Simulation summary

Hf$_2$WSiC$_4$ (P3m1), at 6 GPa
functional: DFT (r2SCAN)
theoretical bandgap energy: 0.00 eV

3C-SiC
functional: GW (G0W0 from LDA)
theoretical bandgap energy: 2.30 eV
lab value: band gap 2.4 eV (3C, 300 K)

WTe$_2$, freestanding sheet
functional: HSE06@PBE
theoretical bandgap energy: 1.69 eV

Rb$_5$Cl$_3$Br$_2$ (Immm), at the lattice parameters of K$_5$Cl$_3$Br$_2$
functional: DFT-PBEsol
theoretical bandgap energy: 4.72 eV

Mg$_2$Cd$_2$HgSe$_5$ (P3m1)
functional: DFT-PBE
theoretical bandgap energy: 0.29 eV

ferroelectric orthorhombic ZrO$_2$, +2.4% [100] uniaxial strain
functional: DFT-PBEsol
theoretical bandgap energy: 3.81 eV
lab value: unstrained ZrO2 (phase not stated): band gap 5.8 eV

Sr$_4$Fe$_4$O$_{11}$ (Cmmm), -2% [001] uniaxial strain
functional: DFT-PBEsol
theoretical bandgap energy: 0.00 eV

AlB5N5P (Cm)
functional: GFN1-xTB (tight binding)
remark: doubtful: so small a gap may close between the k-points
theoretical bandgap energy: 0.06 eV